{"formula": "4H-SiC", "case": "P_Si–V_Si, on the hexagonal site of Si and the quasi-cubic site of Si, net spin 2 μB at charge +1 and 3 μB at charge 0, in a metastable form at charge +1", "xc": "r2SCAN", "remark": "the same atoms are lower as another defect; may be a broken-symmetry spin state; the spin is unsure", "mass-weighted displacement ΔQ between the charge states (+1/0) [amu^½ Å]": 0.66, "largest displacement of an atom between the charge states (+1/0) [Å]": 0.09}
{"formula": "monoclinic HfO2", "sg": "P21/c", "case": "Lu on Hf's site next to Lu on Hf's site, net spin 1 μB at charge +1 and 0 μB at charge 0", "xc": "HSE06", "mass-weighted displacement ΔQ between the charge states (+1/0) [amu^½ Å]": 3.56, "largest displacement of an atom between the charge states (+1/0) [Å]": 0.23}
{"formula": "diamond cubic Si", "sg": "Fd-3m", "case": "Pt_Si–C_i, net spin 1 μB at charge +1 and 0 μB at charge 0, in a metastable form at charge 0", "xc": "r2SCAN", "remark": "the same atoms are lower as another defect", "mass-weighted displacement ΔQ between the charge states (+1/0) [amu^½ Å]": 0.91, "largest displacement of an atom between the charge states (+1/0) [Å]": 0.05}
{"formula": "alpha-Al2O3", "sg": "R-3c", "case": "W on Al's site, net spin 0 μB at charge -3 and 1 μB at charge -4", "xc": "DD-r²SCAN", "remark": "one charge is never the lowest (negative U); an unsure charge correction; a lower state was found", "mass-weighted displacement ΔQ between the charge states (-3/-4) [amu^½ Å]": 9.85, "largest displacement of an atom between the charge states (-3/-4) [Å]": 1.29}